At the HSE06 ΔSCF on r²SCAN+rVV10 geometries level, an As atom (bonded to 3 H, and to Al of the surface) of intact adsorbed AsH3 on am-Al2O3 with a surface F concentration of 7.2 at./nm² (coverage 0.90 per nm²) (remark: not checked against measurements; one small patch, and a learned potential made the glass; the surface is metastable, as it has a lower form) shows a ΔBE(As 3d5/2) vs. gas-phase AsH3 (reference As bonded to 3 H) of 1.19 eV.